Within r2SCAN on r2SCAN+rVV10 geometries, a free-standing (100) film of 8 cation layers cut from tetragonal (P42/nmc) Hf0.5Zr0.5O2 (indexed on a 3.6 × 3.6 × 5.2 Å cell, Hf and Zr in alternate planes, with 3 HF taken up on each face per 37 Å² cell) (remark: not checked against measurements; it may have no barrier to the lower form; sensitive to the arrangement of H; only metastable) is found to have a magnitude of the difference between its faces' vacuum levels of 0.51 eV.